Simulation summary

1. Rb2InBi (space group Cmcm): r2SCAN electronic density of states near the Fermi level (within about 0.2 eV) 0.780 states/eV per atom
2. LiMoOsIn (space group F-43m): PBEsol ν (Hill average) 0.355, polycrystalline longitudinal sound velocity 4.858 km s⁻¹, polycrystalline shear wave velocity 2.305 km s⁻¹, θD from elastic constants 313.2 K
3. InGa3AsSb3 (space group R3m), -4.5% biaxial strain in the (0001) plane, other dimensions held: PET-OMat-S (machine-learned potential) strain-induced change in total energy 43.90 meV per atom, mean in-plane stress σ∥ (positive = tensile) -5.703 GPa
4. Hf2IrCu (space group Fm-3m): HSE06 calculated bandgap energy 0.0 eV
5. Ca2Zr3O8 (space group C2/m): PBE0 lowest optical phonon frequency at Γ (imaginary shown as negative) 112.8 cm^-1
6. NbNi2 (space group Cmcm): BEEF-vdW electronic density of states near the Fermi level (within about 0.2 eV) 0.747 states/eV per atom
7. TaV5N3 (space group Cm): r2SCAN formation energy per atom -1.1 eV atom⁻¹
8. In2Al3As5 (space group I-4m2): r2SCAN static εr 12
9. BaCu2S2 (space group I41/amd): r2SCAN+D3(BJ) static εr 12
10. CaLaAg4 (space group Imm2): PBEsol electronic density of states near the Fermi level (within about 0.2 eV) 0.592 states/eV per atom, G_VRH 18.36 GPa, Young's modulus E in the Hill approximation 50.34 GPa, ν (Hill average) 0.371, polycrystalline longitudinal sound velocity 3.480 km s⁻¹, polycrystalline shear wave velocity 1.577 km s⁻¹
11. Na2Mg2AsSb (space group P4mm): PET-MAD-S 1.6 (machine-learned potential) C44 19.21 GPa, ν (Hill average) 0.216, polycrystalline longitudinal sound velocity 4.424 km s⁻¹, polycrystalline shear wave velocity 2.661 km s⁻¹, θD from elastic constants 300.1 K
12. Ba2VO4 (space group I4/mmm), +3% biaxial strain in the (100) plane, other dimensions held: MACE-MPA-0 (machine-learned potential) strain-induced change in total energy 16.22 meV per atom, mean in-plane stress σ∥ (positive = tensile) 4.934 GPa